First-principles data

DFT-r2SCAN predicts that MnGe2O6 in Pbcn has a formation energy of -1.84 eV/atom.
r²SCANh gives orthorhombic VBiBa₂O₆ in Cmc2₁ a mean atomic volume of 18.8 Å³/atom.
DFT-r2SCAN gives monoclinic Ti₈Rb₃O₁₇ in Cm a formation energy of -3.15 eV/atom.
r²SCAN+rVV10 gives hexagonal LaRbO₂ in P6₃/mmc a formation energy of -2.89 eV/atom.